Computed values

VCaO2 (R-3m, #166) | r²SCAN+U | ΔE_f: -2.71 eV/atom
Hf2S3 (C2/m, #12) | r²SCAN+rVV10 | ΔE_f: -1.78 eV/atom
LaMgPdSi2 (P4/nmm) | r²SCAN+rVV10 | ΔE_f: -0.76 eV/atom
Zn12Ge5SiO24 (P1, #1) | r²SCANh | ΔE_f: -1.86 eV/atom
B1 LuN | r²SCAN | ΔE_f: -2.07 eV/atom; vs experimental value: formation enthalpy = -339 kJ/mol (rock salt)
V3RbO8 (P21/m, #11) | r²SCAN | ΔE_f: -2.53 eV/atom
VBiPbO5 (C2/m, #12) | r²SCAN | ΔE_f: -1.94 eV/atom
Fe2SrO6 (P-31m, #162) | r²SCAN+U | ΔE_f: -1.62 eV/atom
VLiSiO4 (Cmcm, #63) | r²SCAN+U | ΔE_f: -2.77 eV/atom
RuSn15Te16 (R3m, #160) | r²SCAN+rVV10 | ΔE_f: -0.22 eV/atom
Sc2TiPt3 (Immm) | r²SCAN+rVV10 | ΔE_f: -1.21 eV/atom
Ge4Se3S (Pmn21, #31) | HSE06 | ΔE_f: -0.16 eV/atom
LiPdAg3 (C2/c) | r²SCAN+rVV10 | ΔE_f: -0.14 eV/atom
In2GeTe (I-42d) | r²SCAN | ΔE_f: -0.25 eV/atom
Li2CuGe (F-43m) | r²SCAN+rVV10 | ΔE_f: -0.32 eV/atom
Ti5ZrMg4O16 (P1, #1) | r²SCAN | ΔE_f: -3.23 eV/atom
Gd3CdAlS7 (P63) | r²SCAN | ΔE_f: -1.84 eV/atom
In3Bi2S7 (Cmc21, #36) | r²SCAN+rVV10 | ΔE_f: -0.52 eV/atom
Mo3GdBaKO12 (C2, #5) | r²SCAN | ΔE_f: -2.67 eV/atom
Sn24NiGe7Te32 (R3m, #160) | r²SCAN+rVV10 | ΔE_f: -0.20 eV/atom
Zn12Mg3GeTe16 (I-4m2, #119) | HSEsol | ΔE_f: -0.59 eV/atom
InAsTe3 (P21/m, #11) | vdW-DF-cx | ΔE_f: -0.12 eV/atom
LiNi3Ga4 (R-3m) | r²SCAN | ΔE_f: -0.35 eV/atom
Pb8Zr7WO24 (Pm-3m) | r²SCANh | ΔE_f: -2.52 eV/atom
MgMn2O9P2 (Pnma, #62) | r²SCAN+U | ΔE_f: -2.44 eV/atom
TiSe5 (Cmcm, #63) | vdW-DF3-opt2 | ΔE_f: -0.59 eV/atom
HgCsBr2Cl (P4/mmm, #123) | r²SCAN+rVV10 | ΔE_f: -1.27 eV/atom
MnPd8Te2 (C2/m) | r²SCAN | ΔE_f: -0.32 eV/atom
Ta8Lu7LaO32 (C2, #5) | r²SCANh | ΔE_f: -3.54 eV/atom
In3Mg (Pm-3m, #221) | r²SCAN | ΔE_f: -0.07 eV/atom
Sr7CdTi12O32 (Cm) | HSE06 | ΔE_f: -3.15 eV/atom
Bi2Sb2Te3Se3 (R3m, #160) | r²SCAN+rVV10 | ΔE_f: -0.29 eV/atom